Simulation summary

## TaNb2Mo3 in Cmmm, (010) surface, 4.6 Å film
HSE06 hybrid DFT results
work function: 4.6 eV

## WC-type molybdenum mononitride, molybdenum-site scandium (Sc_Mo), x_Sc = 25%
HSE06 hybrid DFT results
D(E) averaged from about 0.4 eV below to about 0.4 eV above EF: 0.191 states/eV per atom

## PuO2 in Fm-3m, neutral O interstitial, 24-atom cell
r2SCAN meta-GGA results
net spin magnetic moment per cell: 30 μ_B
max. atomic spin moment ms: 4.143 μ_B

## orthorhombic HfTaW2Si2 in Fmm2, no. 42, (110) slab, film 8.7 angstroms in thickness
HISS results
theoretical band gap: 0.0 eV

## lanthanum ytterbium oxide perovskite, neutral lithium interstitial (Li_i), supercell of 40 atoms
TM results
D(E) averaged from about 0.4 eV below to about 0.4 eV above EF: 0.455 states/eV per atom

## hexagonal Sr2NiCu in P6_3/mmc, no. 194
HSEsol results
D(E) averaged from about 0.2 eV below to about 0.2 eV above EF: 0.598 states/eV per atom

## ScPd9Ag2 in P4/mmm, neutral Ag vacancy, 24-atom cell, from the pure elements
optB86b-vdW results
remark: doubtful: it includes the strain energy of another functional's geometry
E_f: 1.6 eV

## rhombohedral NaYSSe in R3m, no. 160, selenium-site iodine (I_Se), 1 out of 7
DFT-LDA results
remark: doubtful: it includes the strain energy of another functional's geometry
substitutional energy: 0.9 eV

## rhombohedral Ta2WMoO11 in R3m, no. 160, tantalum-site zirconium (Zr_Ta) (site 2 of 2), 1 out of 4
HSE06 hybrid DFT results
theoretical maximum bandgap in the neighbourhood of the Fermi energy: 3.094 eV
theoretical HOMO-LUMO gap: 0.098 eV
net spin magnetic moment per cell: 1 μ_B
max. atomic spin moment ms: 0.334 μ_B

## orthorhombic MnSnSb2O8 in Cmmm, no. 65, neutral tin antisite on the antimony site (Sn_Sb), supercell of 24 atoms
HSE06 hybrid DFT results
remark: not the ground state
D(E) averaged from about 0.4 eV below to about 0.4 eV above EF: 0.026 states/eV per atom
spin polarisation of the electronic states near the Fermi level: 93.94 %
net spin magnetic moment per cell: 9 μ_B
max. atomic spin moment ms: 4.355 μ_B

## monoclinic K2Sn3Te5 in C2/m, no. 12, (100) slab, film 20.4 angstroms in thickness
HSE06 hybrid DFT results
remark: doubtful
theoretical lowest direct bandgap: 0.616 eV

## tetragonal LaYAgAl in P4mm, no. 99, aluminum-site lead (Pb_Al), 1 out of 8
r2SCAN meta-GGA results
unit cell dimension a: 3.640 Å
cell length c: 7.814 Å
doped-site bond distance d_avg, averaged over the 13 nearest neighbours: 3.434 Å
ΔV_atom/V_atom: 1.117 %

## Ca3MnGa3Ge2 in P-62m
MACE-MPA-0 (machine-learned potential) results
stiffness matrix element C44: 40.02 GPa
VRH Poisson's ratio: 0.249
vL (polycrystal): 4.291 km s⁻¹
transverse elastic wave velocity in the polycrystal: 2.482 km s⁻¹
Debye temperature derived from elastic moduli: 295.9 K

## trigonal Au3In4Sb2 in P3m1, no. 156, neutral antimony-site vacancy (V_Sb) (10-fold site), 36 atoms per supercell, pure elements as reference
DFT (PBEsol) results
remark: doubtful
E_f: 0.4 eV

## monoclinic NaLiRu2O6 in C2, no. 5
vdW-DF2 results
D(E) averaged from about 0.4 eV below to about 0.4 eV above EF: 0.490 states/eV per atom

## monoclinic In8P3As2Sb3 in Cm, no. 8, neutral indium-site vacancy (V_In) (site 8 of 8), supercell of 48 atoms
AM05 results
remark: doubtful
net spin magnetic moment per cell: 0.002 μ_B
max. atomic spin moment ms: 0.000 μ_B